{"compound": "Ca3Ni7B2", "space_group": "R-3m", "method": "DFT (r2SCAN)", "mean Bader basin volume (Ca) [Å³]": 12.5, "mean Bader basin volume (Ni) [Å³]": 15.0, "mean Bader basin volume (B) [Å³]": 8.1}